Q: What does DFT (PBEsol) give for the Mg_In defect (next to 1 As and 3 P) in In6P5As (C222) (1 of 12 replaced)?
A: The calculated largest eigenvalue gap in the neighborhood of the Fermi level is 0.442 eV and the calculated highest occupied to lowest unoccupied eigenvalue gap is 0.000 eV.

Task: estimate the DFT-LDA result for ordered Ge0.5Sn0.5O2 (Cmmm).
Answer: calculated largest eigenvalue gap in the neighborhood of the Fermi level 1.232 eV and calculated highest occupied to lowest unoccupied eigenvalue gap 1.232 eV